{"compound": "amorphous SiO₂ surface with an OH density of 4.1 nm⁻²", "system": "(ethylcyclopentadienyl)(pyrrolyl)ruthenium adsorbed, 1.45 nm² cell", "method": "rev-vdW-DF2//r2SCAN+rVV10", "remark": "not checked against measurements; one patch of a glass that a learned potential made; the slab has a lower form", "molecular E_ads, negative for exothermic adsorption [eV]": -1.44}
{"compound": "clean Ru(0001)", "system": "(cyclopentadienyl)tris(dimethylamido)hafnium adsorbed on a full inhibitor layer of hexafluoroacetylacetone (enol) (bound by Hhfac → C5HO2F6* + ½ H2; 2.5 per nm²), less one molecule per cell,, 1.57 nm² cell", "method": "r2SCAN+rVV10", "remark": "not checked against measurements", "molecular E_ads, negative for exothermic adsorption [eV]": -2.55}
{"compound": "bare Mo(110)", "system": "MoCl5 adsorbed on a full inhibitor layer of butanal (bound by butanal → C4H7O* + ½ H2; 5.9 per nm²), 1.54 nm² cell", "method": "rev-vdW-DF2//r2SCAN+rVV10", "remark": "not checked against measurements; it binds more strongly between the inhibitors; the adsorbed precursor is ionized, so this holds only at about one per cell", "molecular E_ads, negative for exothermic adsorption [eV]": -1.33}
{"compound": "clean W(110)", "system": "ZrCl4 adsorbed on a full inhibitor layer of aniline (bound by aniline → C6H6N* + ½ H2; 2.0 per nm²), less one molecule per cell,, 1.48 nm² cell", "method": "rev-vdW-DF2//r2SCAN+rVV10", "remark": "not checked against measurements", "molecular E_ads, negative for exothermic adsorption [eV]": -3.44}
{"compound": "a-Si₃N₄ surface bearing 4.3 NH₂ groups and 4.3 NH groups per nm²", "system": "CF3COOH adsorbed, 1.16 nm² cell", "method": "HSE06-D3(BJ)//r2SCAN+rVV10", "remark": "not checked against measurements; one patch of a glass that a learned potential made; the slab has a lower form", "molecular E_ads, negative for exothermic adsorption [eV]": -0.92}
{"compound": "bare TiN(100)", "system": "(2,4-dimethylpentadienyl)(ethylcyclopentadienyl)ruthenium adsorbed on a full inhibitor layer of butanethiol (bound by BuSH → C4H9S* + ½ H2; 5.6 per nm²), 1.78 nm² cell", "method": "r2SCAN+rVV10", "remark": "not checked against measurements; the reference layer relaxed to a lower form", "molecular E_ads, negative for exothermic adsorption [eV]": -0.46}
{"compound": "amorphous Al₂O₃ surface with an OH density of 7.2 nm⁻²", "system": "HCOOH adsorbed, 1.11 nm² cell", "method": "ωB97M-V//r2SCAN+rVV10", "remark": "not checked against measurements; includes a surface proton's move; one patch of a glass that a learned potential made; the slab has a lower form", "molecular E_ads, negative for exothermic adsorption [eV]": -1.23}
{"compound": "amorphous HfO₂ surface with an OH density of 6.7 nm⁻²", "system": "HfCl4 adsorbed on a full inhibitor layer of iodoethane (bound by EtI → C2H5* + I*; 1.7 per nm²), 1.19 nm² cell", "method": "r2SCAN+rVV10", "remark": "not checked against measurements; includes a rearrangement of the surface; one patch of a glass that a learned potential made", "molecular E_ads, negative for exothermic adsorption [eV]": -1.74}
{"compound": "(2×1)-reconstructed Si(100) with each dimer capped by one OH and one H (OH groups all on the same side of the row)", "system": "bis(ethylcyclopentadienyl)ruthenium adsorbed on a full inhibitor layer of (dimethylamino)trimethylsilane (bound by SiMe3(NMe2) + H* → SiC3H9* + C2H7N; 3.4 per nm²), less one molecule per cell,, 1.18 nm² cell", "method": "HSE06-D3(BJ)//r2SCAN+rVV10", "remark": "not checked against measurements", "molecular E_ads, negative for exothermic adsorption [eV]": -1.00}